DFT results

According to HSE06, a Pd_Ti center in rutile titanium dioxide [P4_2/mnm] (charge +1, spin 1/2, about C1 symmetry, nucleus: O with 3 Ti at 1.92 to 2.05 Å, 2.76 Å from the atom with the most spin, mean of 2 alike) (remark: a lower, rearranged state exists) has a Fermi contact hyperfine coupling a_iso of ¹⁷O of -2.90 MHz, an anisotropic ¹⁷O hyperfine coupling constant b (A∥ = a + 2b) of -3.51 MHz, a quadrupolar coupling constant χ of oxygen-17 of 1.56 MHz, an EFG asymmetry parameter η of 0.77, a net spin within the atom's Voronoi cell of 0.018 electrons and a p contribution to the site's PAW-sphere spin magnetisation of 0.017 electrons.
According to PBEsol on HSE06 geometries, Li on Zn's site next to Li on Zn's site in wurtzite ZnO [P63mc] (charge -1, spin 1/2, about C1 symmetry, nucleus: O with 4 Zn at 1.95 to 1.99 Å, 3.06 Å from the atom with the most spin) has a Fermi contact hyperfine coupling a_iso of ¹⁷O of -1.17 MHz, an anisotropic ¹⁷O hyperfine coupling constant b (A∥ = a + 2b) of -6.22 MHz, a quadrupolar coupling constant χ of oxygen-17 of -0.55 MHz and a net spin within the atom's Voronoi cell of 0.036 electrons.
At the HSE06 level, the Cu_i-S_O complex in alpha-quartz silica [P3_221] (charge 0, spin 1/2, about C1 symmetry, nucleus: O with 2 Si at 1.62 to 1.63 Å, 4.48 Å from the atom with the most spin) (remark: this charge is never the stable one) shows a Fermi contact hyperfine coupling a_iso of ¹⁷O of -5.82 MHz, an anisotropic ¹⁷O hyperfine coupling constant b (A∥ = a + 2b) of -2.20 MHz, a quadrupolar coupling constant χ of oxygen-17 of -4.98 MHz, an EFG asymmetry parameter η of 0.34, a net spin within the atom's Voronoi cell of 0.015 electrons and a spin-up minus spin-down s occupation in the atom's PAW sphere of 0.001 electrons.
At the r²SCAN on HSE06 geometries level, a Re_Ga center in monoclinic gallium oxide (charge +3, spin 1/2, on the Ga site with 6 O at a mean 2.00 Å, about Cs symmetry, nucleus: O with 3 Ga at 1.94 to 2.15 Å and 1 Re at 2.02 Å, 2.02 Å from the atom with the most spin, mean of 2 alike) (remark: in a test radical the isotropic part was over 25% off the all-electron value) shows a Fermi contact hyperfine coupling a_iso of ¹⁷O of -6.14 MHz and an anisotropic ¹⁷O hyperfine coupling constant b (A∥ = a + 2b) of -5.82 MHz.
At the DD-PBE0 on HSE06 geometries level, the V_Mg-B_Mg complex in magnesium oxide (charge 0, spin 1/2, about Cs symmetry, nucleus: O with 5 Mg at 2.13 to 2.23 Å, with the most spin) (remark: HSE06, which gave the structure, may spread the hole too far) shows a Fermi contact hyperfine coupling a_iso of ¹⁷O of -51.3 MHz, an anisotropic ¹⁷O hyperfine coupling constant b (A∥ = a + 2b) of -125 MHz, a quadrupolar coupling constant χ of oxygen-17 of -15.9 MHz and a net spin within the atom's Voronoi cell of 0.848 electrons.
At the PBEsol on HSE06 geometries level, the F_O-F_O complex in hafnon (hafnium silicate) (charge +1, spin 1/2, about C2 symmetry, nucleus: O with 1 Si at 1.63 Å and 2 Hf at 2.13 to 2.31 Å, 3.22 Å from the atom with the most spin, mean of 2 alike) (remark: this charge is never the stable one) shows a Fermi contact hyperfine coupling a_iso of ¹⁷O of -6.30 MHz, an anisotropic ¹⁷O hyperfine coupling constant b (A∥ = a + 2b) of -1.27 MHz and a net spin within the atom's Voronoi cell of 0.015 electrons.
At the PBEsol on HSE06 geometries level, a N_i center in IGZO [P2/m] (Ga and Zn ordered in rows, charge 0, spin 1/2, about Cs symmetry, nucleus: O with 2 Ga at 1.94 to 2.00 Å and 2 Zn at 1.96 Å, 2.59 Å from the atom with the most spin) shows a Fermi contact hyperfine coupling a_iso of ¹⁷O of 3.23 MHz, an anisotropic ¹⁷O hyperfine coupling constant b (A∥ = a + 2b) of -1.29 MHz, a quadrupolar coupling constant χ of oxygen-17 of 1.60 MHz and a net spin within the atom's Voronoi cell of 0.004 electrons.
According to PBEsol on HSE06 geometries, a vanadium-on-Zr substitution in baddeleyite (zirconia) (charge -2, spin 3/2, about C1 symmetry, nucleus: O with 3 Zr at 2.08 to 2.15 Å, 2.71 Å from the atom with the most spin) has a Fermi contact hyperfine coupling a_iso of ¹⁷O of -7.09 MHz, an anisotropic ¹⁷O hyperfine coupling constant b (A∥ = a + 2b) of -0.91 MHz, a quadrupolar coupling constant χ of oxygen-17 of 1.44 MHz and a net spin within the atom's Voronoi cell of 0.031 electrons.
According to DD-PBE0 on HSE06 geometries, the Ta_Hf-Al_Zr complex in ordered Hf0.5Zr0.5O2 [Pc] (polar orthorhombic phase, Hf and Zr in alternate (001) planes, charge -1, spin 1/2, about C1 symmetry, nucleus: O with 2 Zr at 2.03 to 2.17 Å and 1 Hf at 2.11 Å, 3.58 Å from the atom with the most spin) has a Fermi contact hyperfine coupling a_iso of ¹⁷O of -6.02 MHz, an anisotropic ¹⁷O hyperfine coupling constant b (A∥ = a + 2b) of -0.99 MHz, a quadrupolar coupling constant χ of oxygen-17 of 1.47 MHz and a net spin within the atom's Voronoi cell of 0.011 electrons.
At the DD-PBE0 on HSE06 geometries level, Cl on O's site next to F on O's site in α-Al2O3 [R-3c] (charge +1, spin 1/2, about C1 symmetry, nucleus: O with 4 Al at 1.77 to 2.20 Å, 2.2 Å from the atom with the most spin) (remark: this charge is never the stable one) shows a Fermi contact hyperfine coupling a_iso of ¹⁷O of -138 MHz, an anisotropic ¹⁷O hyperfine coupling constant b (A∥ = a + 2b) of -13.7 MHz, a quadrupolar coupling constant χ of oxygen-17 of -2.47 MHz and a net spin within the atom's Voronoi cell of 0.104 electrons.
According to r²SCAN on HSE06 geometries, the Mg_In-Ga_In complex in bixbyite indium oxide (charge 0, spin 1/2, on the In site with 6 O at a mean 2.18 Å and the In site with 6 O at a mean 2.19 Å, about C1 symmetry, nucleus: O with 1 Mg at 2.09 Å and 3 In at 2.18 to 2.29 Å, 2.58 Å from the atom with the most spin) (remark: a lower, rearranged state exists; in a test radical the isotropic part was over 25% off the all-electron value) has a Fermi contact hyperfine coupling a_iso of ¹⁷O of -35.4 MHz and an anisotropic ¹⁷O hyperfine coupling constant b (A∥ = a + 2b) of -30.8 MHz.
At the HSE06 level, the S_O-Ca_Hf complex in monoclinic hafnium oxide [P2_1/c] (charge +1, spin 1/2, on the O site with 3 Hf at a mean 2.08 Å, about C1 symmetry, nucleus: O with 1 S at 1.64 Å, 2 Hf at 2.19 to 2.26 Å and 1 Ca at 2.38 Å, 1.64 Å from the atom with the most spin) (remark: this charge is never the stable one) shows a Fermi contact hyperfine coupling a_iso of ¹⁷O of -20.9 MHz, an anisotropic ¹⁷O hyperfine coupling constant b (A∥ = a + 2b) of -26.1 MHz, a quadrupolar coupling constant χ of oxygen-17 of -8.28 MHz, an EFG asymmetry parameter η of 0.11, a net spin within the atom's Voronoi cell of 0.142 electrons and a spin-up minus spin-down s occupation in the atom's PAW sphere of 0.003 electrons.
According to DD-PBE0 on HSE06 geometries, the O_i-O_i complex in A-lanthanum oxide (charge -1, spin 1/2, about C1 symmetry, nucleus: O with 4 La at 2.34 to 2.41 Å and 2 O at 2.41 to 2.56 Å, 2.41 Å from the atom with the most spin) (remark: this charge is never the stable one) has a Fermi contact hyperfine coupling a_iso of ¹⁷O of -24.7 MHz, an anisotropic ¹⁷O hyperfine coupling constant b (A∥ = a + 2b) of -22.6 MHz, a quadrupolar coupling constant χ of oxygen-17 of -1.27 MHz and a net spin within the atom's Voronoi cell of 0.131 electrons.
According to HSE06, the H_i-V_Y complex in cubic yttrium oxide [Ia-3] (charge -1, spin 1/2, on the Y site with 6 O at a mean 2.28 Å, about C1 symmetry, nucleus: O with 3 Y at 2.15 to 2.19 Å, 3.25 Å from the atom with the most spin, mean of 2 alike) (remark: this charge is never the stable one) has a Fermi contact hyperfine coupling a_iso of ¹⁷O of -2.82 MHz, an anisotropic ¹⁷O hyperfine coupling constant b (A∥ = a + 2b) of -3.40 MHz, a quadrupolar coupling constant χ of oxygen-17 of -1.44 MHz, an EFG asymmetry parameter η of 0.78, a net spin within the atom's Voronoi cell of 0.019 electrons and a p contribution to the site's PAW-sphere spin magnetisation of 0.018 electrons.
At the DD-PBE0 on HSE06 geometries level, a Hg_Ti center in tetragonal strontium titanate [I4/mcm] (charge -1, spin 1/2, about C1 symmetry, nucleus: O with 1 Ti at 1.91 Å, 1 Hg at 2.09 Å and 4 Sr at 2.56 to 3.04 Å, 2.09 Å from the atom with the most spin, mean of 2 alike) (remark: this charge is never the stable one; some of the distortion may be the host's own) shows a Fermi contact hyperfine coupling a_iso of ¹⁷O of -49.6 MHz, an anisotropic ¹⁷O hyperfine coupling constant b (A∥ = a + 2b) of -27.8 MHz, a quadrupolar coupling constant χ of oxygen-17 of -6.26 MHz and a net spin within the atom's Voronoi cell of 0.166 electrons.
At the r²SCAN on HSE06 geometries level, a W_Sn center in rutile tin dioxide [P4_2/mnm] (charge +1, spin 1/2, about D2h symmetry, nucleus: O with 3 Sn at 2.05 to 2.06 Å, 4.98 Å from the atom with the most spin, mean of 4 alike) (remark: sensitive to the k-mesh; rough, as it's sensitive to the k-mesh; in a test radical the isotropic part was over 25% off the all-electron value) shows a Fermi contact hyperfine coupling a_iso of ¹⁷O of -1.47 MHz and an anisotropic ¹⁷O hyperfine coupling constant b (A∥ = a + 2b) of -0.68 MHz.
At the DD-PBE0 on HSE06 geometries level, the V_O-P_Si complex in zircon-type ZrSiO4 (charge 0, spin 1/2, about Cs symmetry, nucleus: O with 1 P at 1.63 Å and 2 Zr at 2.16 to 2.25 Å, 4.31 Å from the atom with the most spin, mean of 2 alike) shows a Fermi contact hyperfine coupling a_iso of ¹⁷O of -28.5 MHz, an anisotropic ¹⁷O hyperfine coupling constant b (A∥ = a + 2b) of -3.47 MHz, a quadrupolar coupling constant χ of oxygen-17 of -4.76 MHz and a net spin within the atom's Voronoi cell of 0.022 electrons.
According to r²SCAN on HSE06 geometries, a Cd_Ge center in tetragonal germanium dioxide (charge 0, spin 1, about D2h symmetry, nucleus: O with 2 Ge at 1.84 Å and 1 Cd at 2.04 Å, 2.04 Å from the atom with the most spin, mean of 2 alike) (remark: in a test radical the isotropic part was over 25% off the all-electron value) has a Fermi contact hyperfine coupling a_iso of ¹⁷O of -34.1 MHz and an anisotropic ¹⁷O hyperfine coupling constant b (A∥ = a + 2b) of -16.4 MHz.